Calculated properties

Np$_{2}$AsSe (No. 123)
functional: r2SCAN meta-GGA
total DOS at the Fermi energy calculated with SOC: 0.85 per eV per atom

Pt$_{9}$ZnSn$_{2}$ (No. 123)
functional: r2SCAN meta-GGA
total DOS at the Fermi energy calculated with SOC: 0.44 per eV per atom

Y2Pt2In (Cmmm)
functional: r2SCAN meta-GGA
total DOS at the Fermi energy calculated with SOC: 0.49 per eV per atom

Pd$_{4}$CuSn (No. 12)
functional: r2SCAN meta-GGA
total DOS at the Fermi energy calculated with SOC: 0.39 per eV per atom